Calculated properties

At the HSE06 hybrid DFT level, Ca2Cu8Al15Pb [C2] shows a density of states within about 0.4 eV of the Fermi energy of 0.206 states/eV per atom.

At the MS1 level, Ga substituting for Si in Zn2SiO5 [No. 44] (substitution level 1/4) shows a net μ_spin per cell of 1 μ_B and a highest spin magnetic moment among all atomic sites of 0.199 μ_B.

According to r2SCAN meta-GGA, the neutral C self-interstitial in SnGe14C [No. 156] (relative to the pure elements, supercell of 48 atoms) has a formation energy of -0.10 eV.

According to BEEF-vdW, the (001) facet of LaRhIn2 [No. 63] (15.8 Å thick film) has a density of states within about 0.2 eV of the Fermi energy of 0.582 states/eV per atom.

At the r2SCAN+D3(BJ)-ATM level, the (101) facet of Sr2YCu3O6 [No. 123] (10.7 Å thick film) (remark: doubtful) shows a density of states within about 0.2 eV of the Fermi energy of 0.266 states/eV per atom.

According to HSE06 hybrid DFT, a neutral Sc vacancy in LaScGa2 [No. 123] (relative to the pure elements, supercell of 32 atoms) (remark: doubtful: it includes the strain energy of another functional's geometry) has a formation energy of 1.90 eV.

According to mTASK, the (110) facet of SnPo [No. 216] (5.1 Å thick film) has a CBM depth below vacuum of 3.26 eV.

At the r2SCAN meta-GGA level, Ti8CdCu3 [No. 12] shows a theoretical Eg of 0.00 eV.

At the HSE06 hybrid DFT level, MgHg2S3 [No. 36] shows an atomic volume of 24.8 Å3/atom.

According to HSE12s, the (101) facet of Ta5Mo4Ni [No. 123] (9.4 Å thick film) has a density of states within about 0.2 eV of the Fermi energy of 0.735 states/eV per atom.

According to r2SCAN+rVV10, Rb substituting for Cs in Cs2HfBrI5 [No. 107] (substitution level 1/8) has an energy of substitution of 0.34 eV.

According to HSE06 hybrid DFT, Al substituting for Zn (site 1 of 3) in Mg2Zn3Se2Te3 [No. 8] (substitution level 1/9) has an energy of substitution of 1.53 eV.

At the DFT (PBEsol) level, a neutral Rh-on-Mg antisite in MgRh2PdB [P4/mmm] (30-atom cell, from the pure elements) shows a formation energy of 2.62 eV.

At the DFT (PBEsol) level, the (110) surface of V2FeNiSn2 [I-42d] (4.1 Å film) shows a magnetization M of 0.33 μB/atom.

At the HSE06 hybrid DFT level, SrMg5SeS5 [No. 1] shows a formation energy from the elements of -1.60 eV per atom.

At the HSE06 hybrid DFT level, Mg substituting for In in InSnSb [No. 186] (12.5% Mg substitution) shows a density of states within about 0.4 eV of the Fermi energy of 0.316 states/eV per atom.

According to r2SCAN meta-GGA, the (100) facet of CaNiCN [No. 129] (8.6 Å thick film) has a workfunction of 2.81 eV.

According to r2SCAN+D3(BJ)-ATM, S substituting for O (site 2 of 6) in LaTiNbO6 [No. 5] (substitution level 1/24) (remark: doubtful: it includes the strain energy of another functional's geometry) has an energy of substitution of 3.26 eV.

According to rVV10, a neutral Hf vacancy in HfZrSe3Te [P-3m1] (36-atom cell) has a density of states within about 0.4 eV of the Fermi energy of 0.408 states/eV per atom.

According to DFT-LDA, a neutral S vacancy (site 3 of 3) in Mo2S3Te [No. 10] (relative to the pure elements, supercell of 24 atoms) (remark: doubtful: it includes the strain energy of another functional's geometry) has a formation energy of 3.52 eV.

At the r2SCAN meta-GGA level, the (100) surface of Ga2Al3P5 [C2] (12.9 Å film) shows an E_vac − E_VBM of 5.31 eV.

According to SOGGA, Cs2Pt3Te4 [Fmmm] has a theoretical Eg of 0.97 eV.

According to DD-PBE0, a neutral vanadium vacancy in SrBiVO5 [No. 2] (supercell of 32 atoms) has a theoretical width of the largest electronic gap close to EF of 3.278 eV, a theoretical energy gap between occupied and unoccupied states of 3.278 eV, a net μ_spin per cell of 1 μ_B and a highest spin magnetic moment among all atomic sites of 0.330 μ_B.

According to r2SCAN+D3(BJ), Nb substituting for Hf (next to 4 Se and 2 Te) in Hf3ZrSe5Te3 [No. 1] (substitution level 1/6) (remark: doubtful) has an energy of substitution of 2.05 eV.